With HSE06, we obtain for TaNb5 in Cmmm (remark: without LO-TO splitting) a highest-frequency Γ mode without LO–TO splitting of 185 cm^-1.
Calculations on CsLi2Cl2I in P2_1/m with MACE-MPA-0 (machine-learned potential) (remark: without LO-TO splitting) yield a highest-frequency Γ mode without LO–TO splitting of 442 cm^-1.